Computed values

Q: What does r²SCAN+rVV10 give for the band of the O-H stretch of hydrogen-bonded OH bonded to Si (one mode per cell) at the reacting site before the step O-HfCl3* + tBuOH → O-HfCl2(OtBu)* + HCl (earlier: HfCl4 binds at O-H and loses Cl as HCl) on alpha-cristobalite SiO2 (101) surface carrying 4.9 × 10¹⁴ single silanols/cm² (slab model with a cell area of 1.6 nm²)?
A: The mean length of the stretching bonds is 0.969 Å, the Cartesian force constant between the bond's two atoms (along the bond) is 45.3 eV/Å² and the hydrogen-bond length from H to Cl is 2.26 Å.